Formula  Symmetry  Case  Theory  Remark  Result
rhombohedral LaAlO3  R-3c  Br on O's site  r2SCAN meta-GGA  -  Bader charge of the Br atom (defect charge +1) -0.76 e
initially bare W(110), after adsorbing 14.2 S per nm²  -  removal of one surface atom as WS3(g), 0.85 nm² cell  RPBE//r2SCAN+rVV10  not checked against measurements; a rebuilt layer, which a real surface needn't reach; an upper bound  removal energy (at the easiest site found, with any ligands taken from the surface) 1.09 eV